Formula; Space group; Functional; Result
Y2ZnSnGe; Pmmn; r²SCAN; cell volume per atom 24 Å³/atom
SrCr(PO4)2; C2/m; r2SCAN+U; "hole effective mass along the b axis 2.6 m0; effective mass of holes along c* 3.8 m0; m_h* (∥ a) 13 m0"
Ba2MgPt2In3; Cm; r²SCAN; "optical dielectric constant (real part, 633 nm) -1.3; imaginary part of the dielectric constant at a wavelength of 633 nm 14"
VIr; Cmcm; r²SCAN; "interband ε_2 at 3 eV 35; interband ε_2 at 5 eV 12"